Within r2SCAN, an O vacancy with added H near the interface of Hf0.5Zr0.5O2/SiO2 on Si(001) (0.1 Å into the amorphous Hf0.5Zr0.5O2 from interface 2, the first interface of SiO2 with Hf0.5Zr0.5O2) (remark: one site in one model; the passivant doesn't stay bonded at the defect; includes a wider rearrangement of the stack; its depth differs with its charge; not checked against measurements) is found to have a binding energy (positive if bound) relative to a free H atom (charge 0 before and after) of 1.63 eV and a binding energy (positive if bound) relative to a free H atom (charge -1 before and after) of 1.63 eV. an O vacancy near the Si4O5N2-on-Si(001) interface after H addition to the defect (d_int = 1.5 Å (in a-Si4O5N2, from interface #1)) was studied in HSE06 (remark: one site in one model; the passivant doesn't stay bonded at the defect; not checked against measurements), where its binding energy (positive if bound) relative to a free H atom (Fermi level at the VBM of Si) equals 2.53 eV, its binding energy (positive if bound) relative to a free H atom (Fermi level at mid-gap of Si) equals 1.97 eV and its binding energy (positive if bound) relative to a free H atom (Fermi level at the CBM of Si) equals 2.21 eV. Si-site P complexed with H in the vicinity of the interface between SiO2 and basal-plane 4H-SiC (0.8 Å inside 4H-SiC from interface 1, SiO2/4H-SiC on the (0001) Si face) was studied in r2SCAN (remark: one site in one model; not checked against measurements), where its binding energy (positive if bound) relative to a free H atom (charge +1 before and after) equals 2.58 eV, its binding energy (positive if bound) relative to a free H atom (Fermi level at the VBM of 4H-SiC) equals 3.00 eV and its binding energy (positive if bound) relative to a free H atom (Fermi level at mid-gap of 4H-SiC) equals 2.58 eV. Within HISS, O on N's site with added H near the interface of Al2O3 on GaN(0001) (4.1 Å into the GaN from interface 1, the Ga face, (0001), of GaN against Al2O3) (remark: one site in one model; not checked against measurements) is found to have a binding energy (positive if bound) relative to a free H atom (charge +1 before and after) of -0.54 eV. Within HISS, an N vacancy near the Si3N4-on-Si(001) interface after H addition to the defect (d_int = 2.1 Å (in a-Si3N4, from interface #1)) (remark: one site in one model; a lower state of another sort isn't counted; includes a wider rearrangement of the stack; the defect moves or rebonds away from this site; not checked against measurements) is found to have a binding energy (positive if bound) relative to a free H atom (Fermi level at the VBM of Si) of 4.65 eV and a binding energy (positive if bound) relative to a free H atom (Fermi level at mid-gap of Si) of 5.36 eV. Zn-site W with added H close to the a-HfO2/a-InGaZn4O7 interface (d_int = 2.7 Å (in a-InGaZn4O7, from interface #1)) was studied in HSE06 (remark: one site in one model; includes a wider rearrangement of the stack; an unsure charge correction; its depth differs with its charge; not checked against measurements), where its binding energy (positive if bound) relative to a free H atom (charge +4 before and after) equals 2.35 eV, its binding energy (positive if bound) relative to a free H atom (Fermi level at the VBM of amorphous InGaZn4O7) equals 4.79 eV, its binding energy (positive if bound) relative to a free H atom (Fermi level at mid-gap of amorphous InGaZn4O7) equals 3.55 eV and its binding energy (positive if bound) relative to a free H atom (Fermi level at the CBM of amorphous InGaZn4O7) equals 2.35 eV. Within HSE06, a Ga vacancy with added H near the interface of amorphous HfO2 on amorphous InGaZnO4 (1.0 Å into the amorphous InGaZnO4 from interface 1) (remark: one site in one model; includes a wider rearrangement of the stack; an unsure charge correction; a broken-symmetry spin state; its depth differs with its charge; not checked against measurements) is found to have a binding energy (positive if bound) relative to a free H atom (charge +1 before and after) of 5.27 eV. Within HISS, N on O's site with added H near the interface of amorphous Al2O3 on β-Ga2O3(-201) (3.3 Å into β-Ga2O3 from interface 1) (remark: one site in one model; an unsure charge correction; the passivant doesn't stay bonded at the defect; its depth differs with its charge; not checked against measurements) is found to have a binding energy (positive if bound) relative to a free H atom (charge +4 before and after) of 4.49 eV. Within HSE06, an O vacancy with added H near the interface of amorphous SiO2 on β-Ga2O3(-201) (1.0 Å into the β-Ga2O3 from interface 1) (remark: one site in one model; a nearby site is lower; a lower state of another sort isn't counted; the passivant doesn't stay bonded at the defect; the defect moves or rebonds away from this site; not checked against measurements) is found to have a binding energy (positive if bound) relative to a free H atom (charge +2 before and after) of 3.84 eV. N at the Si site with added H near the SiO2/Si(001) interface, interface structure 3 (d_int = 0.8 Å (in a-SiO2, from interface #1)) was studied in r2SCAN (remark: one site in one model; includes a wider rearrangement of the stack; its rebonding leaves an atom further out short of a bond; the passivant doesn't stay bonded at the defect; its depth differs with its charge; not checked against measurements), where its binding energy (positive if bound) relative to a free H atom (charge +1 before and after) equals 1.28 eV. an N dangling bond (backed by two Si and one Al) with added H near the interface of Si3N4 on the polar faces of Al0.25Ga0.75N (1.1 Å into the amorphous Si3N4 from interface 1, the metal face, (0001), of Al0.25Ga0.75N against Si3N4) was studied in HISS (remark: one site in one model; the carrier is trapped on other atoms nearby; a lower structure may be missing; not checked against measurements), where its binding energy (positive if bound) relative to a free H atom (charge 0 before and after) equals 4.57 eV and its binding energy (positive if bound) relative to a free H atom (Fermi level at the VBM of Al0.25Ga0.75N) equals 4.57 eV. N on O's site with added H near the interface of amorphous Al2O3 on amorphous In3GaZn2O8 (6.9 Å into the amorphous In3GaZn2O8 from interface 1) was studied in r2SCAN (remark: one site in one model; includes a wider rearrangement of the stack; not checked against measurements), where its binding energy (positive if bound) relative to a free H atom (charge +3 before and after) equals 3.28 eV and its binding energy (positive if bound) relative to a free H atom (charge +1 before and after) equals 4.21 eV. Within HISS, the H-decorated V_O near the interface of HfO2/SiO2/Si(001) (0.1 Å from the upper (001) face of Si, interface 1, into amorphous SiO2) (remark: one site in one model; not checked against measurements) is found to have a binding energy (positive if bound) relative to a free H atom (charge 0 before and after) of 1.33 eV, a binding energy (positive if bound) relative to a free H atom (charge -1 before and after) of 3.72 eV, a binding energy (positive if bound) relative to a free H atom (Fermi level at the VBM of Si) of 2.36 eV, a binding energy (positive if bound) relative to a free H atom (Fermi level at mid-gap of Si) of 1.66 eV and a binding energy (positive if bound) relative to a free H atom (Fermi level at the CBM of Si) of 1.64 eV. Within HISS, Ga-site W with added H close to the a-Al2O3/a-InGa3Zn2O8 interface (d_int = 6.4 Å (in a-InGa3Zn2O8, from interface #1)) (remark: one site in one model; includes a wider rearrangement of the stack; an unsure charge correction; not checked against measurements) is found to have a binding energy (positive if bound) relative to a free H atom (charge +3 before and after) of 3.74 eV, a binding energy (positive if bound) relative to a free H atom (Fermi level at the VBM of amorphous InGa3Zn2O8) of 6.45 eV, a binding energy (positive if bound) relative to a free H atom (Fermi level at mid-gap of amorphous InGa3Zn2O8) of 4.55 eV and a binding energy (positive if bound) relative to a free H atom (Fermi level at the CBM of amorphous InGa3Zn2O8) of 2.90 eV. Zn on In's site with added H near the interface of amorphous HfO2 on amorphous In2O3 (3.1 Å into the amorphous In2O3 from interface 1) was studied in r2SCAN (remark: one site in one model; includes a wider rearrangement of the stack; not checked against measurements), where its binding energy (positive if bound) relative to a free H atom (charge +2 before and after) equals 5.16 eV and its binding energy (positive if bound) relative to a free H atom (Fermi level at the VBM of amorphous In2O3) equals 5.16 eV. Within HSE06, C_O+H near the a-SiO2/a-InGaZnO4 interface (model 2) (d_int = 3.4 Å (in a-InGaZnO4, from interface #2)) (remark: one site in one model; the defect moves or rebonds away from this site; an unsure charge correction; its depth differs with its charge; the passivant doesn't stay bonded at the defect; includes a wider rearrangement of the stack; not checked against measurements) is found to have a binding energy (positive if bound) relative to a free H atom (charge +5 before and after) of 3.59 eV.